## α-quartz SiO2 (space group P3_221), K_i-Mg_Si complex, charge 0, spin 1/2, about C1 symmetry, nucleus: K with 9 O at 2.43 to 3.07 Å and 1 Mg at 2.78 Å, part of the defect, 4.28 Å from the atom with the most spin
DD-PBE0 on HSE06 geometries results
remark: HSE06, which gave the structure, may spread the hole too far; the isotropic part lacks core polarization
Fermi contact hyperfine coupling of ³⁹K: 1.50 MHz
b for ³⁹K (A∥ = a + 2b): 0.62 MHz